AlB2-type Si2Y, isolated Ga solute atom by r2SCAN meta-GGA -> Ga solution enthalpy -0.40 eV, heat of solution of gallium at its solubility limit -0.14 eV, volume change per Ga solute atom 2.6 Å³
Ge3Ni2Sc in I4/mmm, isolated Ga solute atom by r2SCAN meta-GGA -> Ga solution enthalpy -0.24 eV, heat of solution of gallium at its solubility limit 0.12 eV, volume change per Ga solute atom -0.4 Å³, excess of the dissolution enthalpy at saturation over its element-referenced value 0.36 eV
Si2Zr3 in P4/mbm, isolated Ga solute atom by r2SCAN meta-GGA -> Ga solution enthalpy -1.10 eV, heat of solution of gallium at its solubility limit 0.03 eV, volume change per Ga solute atom 2.6 Å³
CoV5 in Cmmm, isolated Ga solute atom by r2SCAN meta-GGA -> Ga solution enthalpy -0.74 eV, heat of solution of gallium at its solubility limit 0.44 eV, volume change per Ga solute atom 5.2 Å³